{"compound": "ordered W₀.₁₂₅Mo₀.₈₇₅N", "space_group": "Cm", "method": "MACE-MPA-0 (machine-learned potential)", "remark": "doubtful", "min. optical phonon freq. at Γ (imag. as negative) [1/cm]": 53.10}
{"compound": "ordered Ge₀.₁₂₅Si₀.₈₇₅", "space_group": "Pm", "system": "[001] axis strained uniaxially by -1.2%", "method": "GGA-PBEsol", "remark": "without LO-TO splitting", "ω_max(Γ) [1/cm]": 501}
{"compound": "GaB₃P₄", "space_group": "P4̄3m", "method": "PBE+SOC", "hole conductivity effective mass (directional harmonic mean) [mₑ]": 0.255}
{"compound": "Pd₈PI", "space_group": "P4̄", "system": "[110] axis strained uniaxially by -1%", "method": "PET-MAD-S 1.6 (machine-learned potential)", "average volume per atom [Å³ per atom]": 16}
{"compound": "hexagonal zinc monoselenide", "system": "(0001) in-plane biaxial strain of +3%", "method": "GGA-PBE", "strain energy per atom [meV per atom]": 12.87, "average of the two in-plane principal stresses (tension taken as positive) [GPa]": 3.183}
{"compound": "ordered W₀.₅Mo₀.₅O₃", "space_group": "Pmm2", "method": "GGA-PBE", "calculated E_g [eV]": 0.2}
{"compound": "cuprite (red copper oxide)", "system": "(001) in-plane biaxial strain of +3%", "method": "PET-OMAD-S+D3(BJ) (machine-learned potential)", "min. optical phonon freq. at Γ (imag. as negative) [1/cm]": 59.15}
{"compound": "Mg5ZnS6", "space_group": "Cmmm", "method": "GGA-PBEsol", "remark": "without LO-TO splitting", "ω_max(Γ) [1/cm]": 311}
{"compound": "W₂MoN₃", "space_group": "P6̄m2", "system": "(0001) in-plane biaxial strain of +2%", "method": "PET-MAD-S 1.6 (machine-learned potential)", "strain energy per atom [meV per atom]": 12.37, "average of the two in-plane principal stresses (tension taken as positive) [GPa]": 9.417}
{"compound": "HfWAl", "space_group": "P6̄m2", "method": "r2SCAN meta-GGA", "min. optical phonon freq. at Γ (imag. as negative) [1/cm]": -68.58}
{"compound": "GeSi₁₃", "space_group": "Cm", "system": "(001) in-plane biaxial strain of -3%", "method": "GGA-PBEsol", "lattice parameter a [angstrom]": 12.39, "lattice parameter b [angstrom]": 3.741, "c-axis lattice parameter [angstrom]": 11.80, "theoretical density [g/cm³]": 2.672, "nearest-neighbor distance averaged over all atoms [angstrom]": 2.315, "shortest Ge–neighbor distance in the first coordination shell [angstrom]": 2.351}
{"compound": "hafnium(III) nitride (HfN)", "space_group": "P6₃/mmc", "system": "[0001] axis strained uniaxially by +1.2%", "method": "GGA-PBEsol", "mean lateral strain ε_lat [%]": -0.231}
{"compound": "wurtzite BeO", "space_group": "P63mc", "system": "+0.8% biaxial strain in the (10-10) plane", "method": "MACE-MPA-0 (machine-learned potential)", "remark": "without LO-TO splitting", "ω_max(Γ) [1/cm]": 849, "lab value": "unstrained BeO (bromellite, P63mc): highest zone-centre phonon = 1097 cm⁻¹ (Raman)"}
{"compound": "h-boron nitride", "system": "+3% [0001] uniaxial strain, lateral dimensions fixed", "method": "r²SCAN+rVV10", "strain energy per atom [meV per atom]": 0.233, "uniaxial stress (+ tensile, − compressive) [GPa]": 0.998}
{"compound": "HfNb₂MoN₄", "space_group": "P2/m", "system": "(001) in-plane biaxial strain of +3%", "method": "optB88-vdW", "calculated E_g [eV]": 0.0}
{"compound": "LaBiFe₂O₆", "space_group": "R32", "system": "pressurized to 7.5 GPa", "method": "GGA-PBEsol", "remark": "doubtful", "net magnetization [μB/atom]": 0.6}